Bi substituting for Sn in La3SnO3 in C2/m (1 in 4) was studied in hybrid DFT (HSE06) (remark: doubtful: the average over energy may be far from the value at the Fermi level itself, and can even change the other way), where its DOS within ~0.4 eV of E_F equals 0.150 states/eV per atom. Within DFT (LDA), neutral V_Ti in TiCoAl5 in No. 123 (28-atom cell) is found to have a DOS within ~0.4 eV of E_F of 0.393 states/eV per atom. Within r2SCAN+SOC, Sn_Ga in Ca2Ga2Al5 in No. 123 (1 in 8) is found to have a DOS within ~0.4 eV of E_F of 0.310 states/eV per atom. 4H-NbSe2 in P-6m2 was studied in HSE06+D3(BJ), where its DOS within ~0.4 eV of E_F equals 0.606 states/eV per atom. Sc2HfPd3Ge3 in Amm2 was studied in DFT (r2SCAN), where its DOS within ~0.4 eV of E_F equals 0.510 states/eV per atom. Within hybrid DFT (HSE06), a neutral N interstitial in HfTa4Nb2C7 in C2/m (28-atom cell) is found to have a DOS within ~0.4 eV of E_F of 0.233 states/eV per atom. PdAu3In2 in No. 12 was studied in DFT (PBEsol), where its DOS within ~0.4 eV of E_F equals 0.310 states/eV per atom, its VRH shear modulus G equals 19.38 GPa, its Young's modulus (Voigt–Reuss–Hill average) equals 54.88 GPa, its isotropic Poisson ratio (VRH) equals 0.416, its longitudinal wave velocity of the polycrystalline aggregate equals 3.091 km/s and its speed of sound (shear waves, polycrystal) equals 1.171 km/s. Within r2SCAN+SOC, Sn_Si in vanadium disilicide in No. 139 (1 in 18) is found to have a DOS within ~0.4 eV of E_F of 0.411 states/eV per atom. Ir4YBiO12 in No. 12 was studied in DFT (LDA), where its DOS within ~0.4 eV of E_F equals 0.714 states/eV per atom, its near-E_F spin polarization equals -5.48 % and its maximum site-projected spin moment equals 0.444 μB. Within DFT (PBEsol), ordered TiTa0.5Nb0.5C2 in No. 139 is found to have a DOS within ~0.4 eV of E_F of 0.297 states/eV per atom. Within hybrid DFT (HSE06), Al_Ga in Y2Ir3Ga in No. 166 (1 in 4) is found to have a DOS within ~0.4 eV of E_F of 0.436 states/eV per atom. Within r2SCAN+rVV10, Hg_Cu (site 1 of 2) in luzonite Cu3AsS4 (1 in 15) is found to have a DOS within ~0.4 eV of E_F of 0.208 states/eV per atom. Neutral V_Co in cobalt carbodiimide in No. 194 (32-atom cell) was studied in DFT (r2SCAN), where its DOS within ~0.4 eV of E_F equals 0.285 states/eV per atom. Within DFT (PBEsol), FeNi4Pt4 in No. 139 is found to have a DOS within ~0.4 eV of E_F of 1.081 states/eV per atom, a near-E_F spin polarization of -25.34 %, a maximum site-projected spin moment of 2.964 μB and an energy relative to the composition-weighted average of Fe5Pt4 and Ni5Pt4 in their I4/mmm forms of -63.22 meV/atom. Neutral C_i in CoNiSi4 in No. 59 (24-atom cell) was studied in DFT (r2SCAN), where its DOS within ~0.4 eV of E_F equals 0.213 states/eV per atom. Within HISS, Pt_Ir (6-fold site) in Ir3Ni5Si8 in No. 8 (1 in 6) is found to have a DOS within ~0.4 eV of E_F of 0.149 states/eV per atom. Within hybrid DFT (HSE06), a neutral Rh-on-Hf antisite in HfIrRh2 in P4/mmm (32-atom cell) is found to have a DOS within ~0.4 eV of E_F of 0.542 states/eV per atom. Bi_Sb in Mn2Pd4SnSb in No. 166 (1 in 4) was studied in DFT (r2SCAN), where its DOS within ~0.4 eV of E_F equals 0.384 states/eV per atom, its near-E_F spin polarization equals -8.13 %, its total magnetic moment per cell equals 35.82 μB and its maximum site-projected spin moment equals 4.352 μB. C_B in Pt3B2 in No. 167 (1 in 16) was studied in r2SCAN+rVV10+SOC, where its DOS within ~0.4 eV of E_F equals 0.164 states/eV per atom. Neutral In_Al (site 4 of 4) in In2Al2N3Sb in No. 6 (32-atom cell) was studied in hybrid DFT (HSE06), where its DOS within ~0.4 eV of E_F equals 0.101 states/eV per atom. Rh2MoO6 in P42/mnm was studied in DFT (PBEsol), where its DOS within ~0.4 eV of E_F equals 0.401 states/eV per atom. Within mBEEF, NpPd2Si2 in No. 139 (remark: not the ground state) is found to have a DOS within ~0.4 eV of E_F of 1.137 states/eV per atom, a near-E_F spin polarization of 47.01 % and a maximum site-projected spin moment of 3.687 μB. Within hybrid DFT (HSE06), neutral In_Mg (next to 12 Mg) in Mg7In in No. 12 (32-atom cell) is found to have a DOS within ~0.4 eV of E_F of 0.363 states/eV per atom. Within DFT (PBEsol), Sc2Ni2Si in No. 71 is found to have a DOS within ~0.4 eV of E_F of 0.750 states/eV per atom. Mn_Ti in TiNi3Ge2 in No. 194 (1 in 6) was studied in r2SCAN+rVV10, where its DOS within ~0.4 eV of E_F equals 0.655 states/eV per atom, its near-E_F spin polarization equals -3.92 %, its total magnetic moment per cell equals 4.627 μB and its maximum site-projected spin moment equals 3.985 μB. Si_In (site 2 of 4) in In4GaAlSb6 in No. 5 (1 in 12) was studied in r2SCAN+rVV10+SOC, where its DOS within ~0.4 eV of E_F equals 0.386 states/eV per atom. Within HSE03, TiTa2NbMo4 in R-3m is found to have a DOS within ~0.4 eV of E_F of 0.882 states/eV per atom. Nb_Sc in ScZrRuIr in No. 216 (1 in 8) was studied in hybrid DFT (HSE06), where its DOS within ~0.4 eV of E_F equals 0.412 states/eV per atom. RuIrO4 in No. 109 was studied in hybrid DFT (HSE06), where its DOS within ~0.4 eV of E_F equals 0.326 states/eV per atom. Within r2SCAN+SOC, neutral Al_Cu in ordered Hf0.5Zr0.5PdCuAl in No. 115 (32-atom cell) is found to have a DOS within ~0.4 eV of E_F of 0.307 states/eV per atom. Fe_Cu in CoCu2 in No. 139 (25% Fe) was studied in DFT (r2SCAN), where its DOS within ~0.4 eV of E_F equals 0.612 states/eV per atom, its near-E_F spin polarization equals -57.75 %, its total magnetic moment per cell equals 6.497 μB and its maximum site-projected spin moment equals 2.972 μB. Within r2SCAN+SOC, BaSrZn6In in No. 156 is found to have a DOS within ~0.4 eV of E_F of 0.454 states/eV per atom.